Q: What does r2SCAN+rVV10 give for monoclinic ZrO2 (P21/c) alloyed with Ge at 6.25% of the metal sites (in-plane cell vectors of the polar phase's (111) plane scaled by -2% biaxial strain, own orientation of lowest energy, one special quasi-random Zr30Ge2O64 cell) (remark: the monoclinic phase is strongly distorted)?
A: The effective coordination number of Ge is 5.3, the mean bond length of Ge is 1.894 Å, the effective coordination number of Zr is 6.2, the mean bond length of Zr is 2.120 Å, the effective coordination number of O is 3.1 and the mean bond length of O is 2.102 Å.

Task: estimate the r2SCAN+rVV10 result for Hf0.5Zr0.5O2:Y,Ge (P21/c monoclinic), Y on 12.5% and Ge on 6.25% of cation sites, compensating vacancies on 3.12% of O sites (fully relaxed, single Hf13Zr13Y4Ge2O62 SQS).
Answer: effective coordination number of Ge 5.3, mean bond length of Ge 1.893 Å, effective coordination number of O 3.2 and mean bond length of O 2.114 Å

Q: What does r2SCAN+rVV10 give for monoclinic Hf0.5Zr0.5O2 (P21/c) alloyed with Ge at 9.38% of the metal sites (fully relaxed, single Zr15Hf14Ge3O64 SQS)?
A: The effective coordination number of Ge is 5.2, the mean bond length of Ge is 1.896 Å, the effective coordination number of Hf is 6.6, the mean bond length of Hf is 2.120 Å, the effective coordination number of Zr is 6.3 and the mean bond length of Zr is 2.121 Å.

Q: What does r2SCAN+rVV10 give for tetragonal (P42/nmc) Hf0.5Zr0.5O2 doped with Ge on 3.12% of the cation sites, plus uncompensated vacancies on 1.56% of the O sites (fully relaxed, single Zr16Hf15GeO63 SQS) (remark: the tetragonal cell is distorted, and is tetragonal only on average; the atoms moved further after the cell was relaxed, which leaves some stress)?
A: The effective coordination number of Ge is 3.0, the mean bond length of Ge is 1.926 Å, the effective coordination number of Hf is 6.5, the mean bond length of Hf is 2.124 Å, the effective coordination number of Zr is 6.6 and the mean bond length of Zr is 2.147 Å.

Q: What does r2SCAN+rVV10 give for tetragonal (P42/nmc) Hf0.5Zr0.5O2 doped with Ge on 6.25% of the cation sites, plus uncompensated vacancies on 1.56% of the O sites (fully relaxed, single Hf15Zr15Ge2O63 SQS) (remark: the tetragonal cell is distorted, and is tetragonal only on average)?
A: The effective coordination number of Ge is 3.5, the mean bond length of Ge is 1.863 Å, the effective coordination number of Hf is 6.4, the mean bond length of Hf is 2.124 Å, the effective coordination number of Zr is 6.5 and the mean bond length of Zr is 2.141 Å.

Q: What does r2SCAN+rVV10 give for tetragonal (P42/nmc) Hf0.5Zr0.5O2 with Ge on 6.25% of the cation sites (clamped to the polar phase's (001) plane at -2% biaxial strain, in its own lowest orientation, one quasi-random Hf15Zr15Ge2O64 cell)?
A: The effective coordination number of Ge is 4.0, the mean bond length of Ge is 1.793 Å, the effective coordination number of Hf is 6.6, the mean bond length of Hf is 2.123 Å, the effective coordination number of Zr is 6.7 and the mean bond length of Zr is 2.133 Å.

Task: estimate the r2SCAN+rVV10 result for Ge-doped polar orthorhombic (Pca2_1) ZrO2 with Ge on 6.25% of the cation sites and uncompensated vacancies on 3.12% of the O sites (fully relaxed, single Zr30Ge2O62 SQS).
Answer: effective coordination number of Ge 2.7, mean bond length of Ge 1.943 Å, effective coordination number of Zr 6.5, mean bond length of Zr 2.138 Å, effective coordination number of O 3.3 and mean bond length of O 2.130 Å

Q: What does r2SCAN+rVV10 give for monoclinic Hf0.25Zr0.75O2 (P21/c) alloyed with Ge at 6.25% of the metal sites (fully relaxed, single Zr23Hf7Ge2O64 SQS)?
A: The effective coordination number of Ge is 5.6, the mean bond length of Ge is 1.923 Å, the effective coordination number of Zr is 6.5, the mean bond length of Zr is 2.130 Å, the effective coordination number of Hf is 6.6 and the mean bond length of Hf is 2.124 Å.

Q: What does r2SCAN+rVV10 give for antipolar orthorhombic ZrO2 (space group Pbca) with substitutional germanium at 3.12% of cation sites and charge-uncompensated vacancies at 1.56% of O sites (fully relaxed, single Zr31GeO63 SQS)?
A: The effective coordination number of Ge is 3.3, the mean bond length of Ge is 2.007 Å, the effective coordination number of Zr is 6.7, the mean bond length of Zr is 2.146 Å, the effective coordination number of O is 3.4 and the mean bond length of O is 2.142 Å.

Task: estimate the r2SCAN+rVV10 result for TiO2 in the anatase structure with Ti-site substitution of 1 Ge per 16 f.u. (P-4m2, cell relaxed at zero pressure) (remark: not checked against measurements).
Answer: effective coordination number of Ge 6, largest displacement of Ge from its ideal site 0.00 Å and largest displacement of O from its ideal site 0.09 Å

Q: What does r2SCAN+rVV10 give for TiO2 in the anatase structure with Ti-site substitution of 2 Ge per 8 f.u. (one quasirandom arrangement, vanishing stress tensor, sp. gr. C2/m) (remark: not checked against measurements)?
A: The effective coordination number of Ge is 6, the largest displacement of Ge from its ideal site is 0.05 Å and the largest displacement of O from its ideal site is 0.10 Å.

Task: estimate the r2SCAN+rVV10 result for tetragonal (P42/nmc) ZrO2 with Ge on 3.12% of the cation sites and uncompensated vacancies on 3.12% of the O sites (stress-free, one quasi-random Zr31GeO62 cell).
Answer: effective coordination number of Ge 2.3, mean bond length of Ge 2.057 Å, effective coordination number of Zr 6.5, mean bond length of Zr 2.147 Å, effective coordination number of O 3.3 and mean bond length of O 2.148 Å

Task: estimate the r2SCAN+rVV10 result for polar orthorhombic (Pca21) Hf0.5Zr0.5O2 with Ge on 3.12% of the cation sites and uncompensated vacancies on 3.12% of the O sites (stress-free, one quasi-random Zr16Hf15GeO62 cell).
Answer: effective coordination number of Ge 1.8, mean bond length of Ge 2.027 Å, effective coordination number of Hf 6.6, mean bond length of Hf 2.126 Å, effective coordination number of Zr 6.5 and mean bond length of Zr 2.138 Å

Q: What does r2SCAN+rVV10 give for tetragonal (P42/nmc) Hf0.5Zr0.5O2 with Al on 12.5% of the cation sites, Ge on 6.25% of the cation sites and compensating vacancies on 3.12% of the O sites (stress-free, one quasi-random Hf13Zr13Al4Ge2O62 cell) (remark: the tetragonal cell is distorted, and is tetragonal only on average)?
A: The effective coordination number of Ge is 4.2, the mean bond length of Ge is 1.806 Å, the effective coordination number of O is 2.9 and the mean bond length of O is 2.051 Å.

Task: estimate the r2SCAN+rVV10 result for tetragonal (P42/nmc) Hf0.5Zr0.5O2 with Ge on 6.25% of the cation sites and Ti on 6.25% of the cation sites (stress-free, one quasi-random Hf14Zr14Ge2Ti2O64 cell).
Answer: effective coordination number of Ge 4.0, mean bond length of Ge 1.787 Å, effective coordination number of Hf 6.4, mean bond length of Hf 2.125 Å, effective coordination number of Zr 6.4 and mean bond length of Zr 2.134 Å

Q: What does r2SCAN+rVV10 give for rutile TiO2 with 1 Ti replaced by Ge in a supercell of 8 formula units (film of Cm symmetry, (110) orientation, epitaxially clamped to IrO2) (remark: not checked against measurements; for one orientation of the dopants)?
A: The effective coordination number of Ge is 5.9, the largest displacement of Ge from its ideal site is 0.07 Å and the largest displacement of O from its ideal site is 0.10 Å.

Q: What does r2SCAN+rVV10 give for Hf0.5Zr0.5O2 in the orthorhombic Pbcn structure with 37.5% Ge substitution on the cation sublattice (fully relaxed, single Ge12Hf10Zr10O64 SQS)?
A: The effective coordination number of Ge is 5.4, the mean bond length of Ge is 1.896 Å, the effective coordination number of Hf is 5.9, the mean bond length of Hf is 2.082 Å, the effective coordination number of Zr is 6.0 and the mean bond length of Zr is 2.109 Å.

Q: What does r2SCAN+rVV10 give for rutile TiO2–GeO2 with (110) superlattice ordering (1 and 1 cation planes in turn, stress-free, space group Pmmm) (remark: not checked against measurements)?
A: The effective coordination number of Ge is 6, the largest displacement of Ge from its ideal site is 0.00 Å and the largest displacement of O from its ideal site is 0.04 Å.

Task: estimate the r2SCAN+rVV10 result for rutile TiO2 with 3 Ge for Ti in 8 formula units (one quasi-random cell, stress-free, space group C2/m) (remark: not checked against measurements).
Answer: effective coordination number of Ge 6, largest displacement of Ge from its ideal site 0.04 Å and largest displacement of O from its ideal site 0.08 Å